Calculated properties

1. CrGaAl2 (No. 139): r2SCAN density of states within about 0.4 eV of the Fermi level 0.267 states/eV per atom, largest spin moment on one atom 2.803 μB
2. Ta4Cu3 (P6/mmm), neutral Ta vacancy (14-fold site), 28-atom cell: PBEsol density of states within about 0.4 eV of the Fermi level 0.813 states/eV per atom
3. Mo2CoNi (No. 139), neutral Mo_Co center, supercell size: 32 atoms: PBEsol density of states within about 0.4 eV of the Fermi level 0.871 states/eV per atom, spin polarisation near the Fermi level 3.81 %, largest spin moment on one atom 0.832 μB
4. Sr2Rh4Sn3Sb (No. 21), Al_Sn center (5-fold site), sublattice concentration 1/9: LDA density of states within about 0.4 eV of the Fermi level 0.560 states/eV per atom